Calculated properties

According to LAK on r2SCAN geometries, an O atom (bonded to 1 In and 3 Zn; 3.97 Å from the defect) at interstitial H (charge -1; as H on metal; nearest metals Zn at 1.7 Å, Zn at 1.8 Å, Zn at 2.5 Å, Zn at 2.6 Å and Zn at 3.0 Å) in amorphous In-Zn oxide (In:Zn = 1:3) (remark: such values missed their lab check; a learned potential made the glass; usually not the lowest form at this charge; includes a lasting rearrangement of the glass) has an oxygen-17 quadrupolar coupling C_Q of -2.59 MHz.

According to ωB97M-V//r2SCAN+rVV10, the reaction GeCl4 → GeCl3* + Cl* (opening one of the surface's Si-Si bonds) on Si(100)-(2×1), with one H on each dimer atom (1.18 nm² cell) (remark: not checked against measurements) has a reaction energy from the separated reactants to the adsorbed products of -1.02 eV.

According to PBEsol on rescaled r2SCAN geometries, a free-standing 1.7 nm thick (001) film of TiSi2 in Fddd (with a the shortest axis and c the longest, 8 atomic layers, with 5.1 F atoms/nm² adsorbed in an ordered layer on the top face, 300 K, current along [100]) (remark: not checked against measurements) has a G_ball/W of 10.1 G₀/nm, a ballistic conductance per unit cross-sectional area of 0.459 ×10¹⁵ S/m², a ballistic conductance per unit area relative to bulk of 0.683, a conductivity normalised by its bulk value at the same constant τ of 0.500 and a fraction of the adsorbate-free film's ballistic conductance along the same lattice direction of 0.889.

At the r2SCAN+rVV10 level, Pca2₁ ZrO2 with 3.12% Mn on cation sites, compensated by vacancies on 1.56% of O sites (fully relaxed Zr31MnO63 supercell, one special quasi-random structure) shows an average Born effective charge of Mn of 2.47 e, an average Born effective charge of Zr of 5.35 e and an average Born effective charge of O of -2.67 e.

According to harmonic transition-state theory on optB88-vdW//rev-vdW-DF2, the Ni(PF3)2* fragmentation step giving Ni(PF3)* + PF3* on a NiSi(111) slab with an Ni/Si mixed termination (remark: the same calculation in rev-vdW-DF2 missed its lab check on barriers) has a log10 of the forward rate coefficient in s⁻¹ at 200 °C of 9.0, a log10 of the forward rate coefficient in s⁻¹ at 300 °C of 9.7, a log10 of the forward rate coefficient in s⁻¹ at 400 °C of 10.2 and a log10 of the backward rate constant in site⁻¹ s⁻¹ at 300 °C and unit coverages of 5.9.

At the DFT-r2SCAN level, H on O's site in monoclinic HfO2 in P21/c (threefold O site, charge -1, H relaxed off the site) shows a d(H–Hf) for the nearest Hf atom among the neighbours of H and of its original site of 2.02 angstrom, a radial force constant for the shortest H–Hf contact (counting Hf atoms neighbouring H or its unrelaxed site) of 2.6 eV/Å², an interatomic distance from H to its 2nd nearest Hf among the neighbours of H and of its original site of 2.12 angstrom, a longitudinal force constant between H and the 2nd nearest of the Hf atoms neighboring it or its starting site of 1.4 eV/Å², a H–Hf distance for the 3rd nearest Hf atom among the neighbors of H and of its initial site of 2.13 angstrom and a longitudinal spring constant between hydrogen and its 3rd nearest hafnium atom among the neighbors of its relaxed and initial positions of 0.6 eV/Å².

According to PBE0-D3(BJ)//ωB97X-D3(BJ), the gas-phase dissociative ionization e⁻ + Fe(CO)3(NMe3) → Fe(CO)2(NMe3) + CO⁺ + 2 e⁻ (remark: not checked against measurements) has a thermochemical threshold at 0 K of 15.58 eV.

According to r2SCAN+rVV10, AlMe2(OiPr) adsorbed on a free monolayer of h-BN (molecular adsorption, coverage 0.74 nm⁻²) (remark: not checked against measurements; counts from the monomer, though the vapour can be largely dimers) has an adsorption energy (negative if bound) of -0.67 eV.